Computed values

Pb on ZnO(000-1) by r2SCAN meta-GGA -> interfacial energy σ 0.58 J/m2
LaRh2 on SiGe(001) by r2SCAN meta-GGA -> interfacial energy σ -0.75 J/m2
Rh₂Si/SiGe(100) stack by r2SCAN meta-GGA -> interfacial energy σ 0.49 J/m2
YB₂/6H-SiC(0001) stack by r2SCAN meta-GGA -> interfacial energy σ 1.65 J/m2